Within DFT (LDA), PbZnSSe (P63mc) is found to have an elastic constant C13 of 24.81 GPa, an elastic constant C33 of 77.34 GPa, an elastic constant C44 of 11.16 GPa and a Poisson's ratio (Hill average) of 0.328.

Within DFT-PBEsol, tetragonal Cu2GaAlTe4 (I-4) is found to have an elastic constant C13 of 45.80 GPa, an elastic constant C33 of 79.22 GPa, an elastic constant C44 of 35.08 GPa, a Poisson's ratio (Hill average) of 0.301, a longitudinal speed of sound in a polycrystal of 4.021 km/s and a transverse speed of sound in a polycrystal of 2.146 km/s.

Mg2ScSn (P4/mmm) was studied in SOGGA, where its elastic constant C13 equals 29.86 GPa, its elastic constant C33 equals 110.8 GPa, its elastic constant C44 equals 52.95 GPa, its Poisson's ratio (Hill average) equals 0.200, its longitudinal speed of sound in a polycrystal equals 5.442 km/s and its transverse speed of sound in a polycrystal equals 3.331 km/s.

Within DFT-PBEsol, hexagonal SrAuAg (P-6m2) is found to have an elastic constant C13 of 32.23 GPa, an elastic constant C33 of 47.87 GPa, an elastic constant C44 of 21.30 GPa, a Drude plasma energy (mean over directions) of 5.038 eV, a Drude plasma energy (in the basal plane) of 5.503 eV and a Drude plasma energy (along c) of 3.945 eV.

tetragonal MgInBr2Cl (P4/mmm) was studied in DFT (LDA), where its elastic constant C13 equals 21.93 GPa, its elastic constant C33 equals 81.00 GPa, its elastic constant C44 equals 17.65 GPa, its Poisson's ratio (Hill average) equals 0.279, its longitudinal speed of sound in a polycrystal equals 3.853 km/s and its transverse speed of sound in a polycrystal equals 2.134 km/s.

NaAgC2 (P4/mmm) was studied in DFT-PBEsol, where its elastic constant C13 equals 3.99 GPa, its elastic constant C33 equals 402.2 GPa, its elastic constant C44 equals 3.26 GPa and its Poisson's ratio (Hill average) equals 0.289.

trigonal CdP2O6 (P-31m) was studied in DFT-PBEsol, where its elastic constant C13 equals 81.90 GPa, its elastic constant C33 equals 219.4 GPa, its elastic constant C44 equals 49.51 GPa, its Poisson's ratio (Hill average) equals 0.288, its longitudinal speed of sound in a polycrystal equals 7.602 km/s and its transverse speed of sound in a polycrystal equals 4.147 km/s.

Within DFT-PBEsol, tetragonal Sr2MnO2Cl2 (I4/mmm) is found to have an elastic constant C13 of 31.47 GPa, an elastic constant C33 of 75.52 GPa, an elastic constant C44 of 25.52 GPa, a largest spin moment on one atom of 3.481 μB, a Poisson's ratio (Hill average) of 0.247 and a longitudinal speed of sound in a polycrystal of 4.697 km/s.

Within DFT-PBEsol, rhombohedral RbIrS2 (R-3m) is found to have an elastic constant C13 of 44.25 GPa, an elastic constant C33 of 91.92 GPa, an elastic constant C44 of 38.87 GPa, a Poisson's ratio (Hill average) of 0.261, a longitudinal speed of sound in a polycrystal of 4.434 km/s and a transverse speed of sound in a polycrystal of 2.522 km/s.

Within DFT-PBEsol, tetragonal Cd4ZnS4Te (I-4m2) is found to have an elastic constant C13 of 51.71 GPa, an elastic constant C33 of 72.25 GPa, an elastic constant C44 of 23.02 GPa, a Poisson's ratio (Hill average) of 0.362, a longitudinal speed of sound in a polycrystal of 4.039 km/s and a transverse speed of sound in a polycrystal of 1.878 km/s.

Within DFT-PBEsol, rhombohedral SrNiAu2 (R3m) is found to have an elastic constant C13 of 36.44 GPa, an elastic constant C33 of 78.88 GPa, an elastic constant C44 of 14.07 GPa, a Poisson's ratio (Hill average) of 0.334, a longitudinal speed of sound in a polycrystal of 3.049 km/s and a transverse speed of sound in a polycrystal of 1.521 km/s.

Within DFT-PBEsol, tetragonal ZrAuZn2 (P4/mmm) is found to have an elastic constant C13 of 101.6 GPa, an elastic constant C33 of 145.3 GPa, an elastic constant C44 of 67.21 GPa, a Drude plasma energy (mean over directions) of 5.734 eV, a Drude plasma energy (in the basal plane) of 6.353 eV and a Drude plasma energy (along c) of 4.236 eV.

hexagonal RbKNaSb (P63mc) was studied in DFT-PBEsol, where its elastic constant C13 equals 7.21 GPa, its elastic constant C33 equals 23.71 GPa, its elastic constant C44 equals 7.72 GPa, its Poisson's ratio (Hill average) equals 0.240, its longitudinal speed of sound in a polycrystal equals 3.026 km/s and its transverse speed of sound in a polycrystal equals 1.769 km/s.

Within DFT-PBEsol, tetragonal MoFe8 (I4/mmm) (remark: doubtful) is found to have an elastic constant C13 of 186.7 GPa, an elastic constant C33 of 310.6 GPa, an elastic constant C44 of 133.5 GPa, a largest spin moment on one atom of 2.227 μB, a Poisson's ratio (Hill average) of 0.307 and a longitudinal speed of sound in a polycrystal of 6.399 km/s.

Within DFT (LDA), tetragonal Al2CS (P-4m2) is found to have an elastic constant C13 of 82.96 GPa, an elastic constant C33 of 192.7 GPa, an elastic constant C44 of 84.81 GPa, a Poisson's ratio (Hill average) of 0.260, a longitudinal speed of sound in a polycrystal of 8.859 km/s and a transverse speed of sound in a polycrystal of 5.049 km/s.

tetragonal Ca3BeN2O (P4/mmm) was studied in DFT-PBEsol, where its elastic constant C13 equals 48.78 GPa, its elastic constant C33 equals 225.3 GPa, its elastic constant C44 equals 27.33 GPa, its Poisson's ratio (Hill average) equals 0.283, its longitudinal speed of sound in a polycrystal equals 7.496 km/s and its transverse speed of sound in a polycrystal equals 4.123 km/s.